With r2SCAN, we obtain for TiNi6Sb (P4/mmm) a magnetization M of 0.00 μ_B/atom.
Calculations on MgHg4Te5 (I-4m2, No. 119) with HSE06+D3 yield a magnetization M of 0.00 μ_B/atom.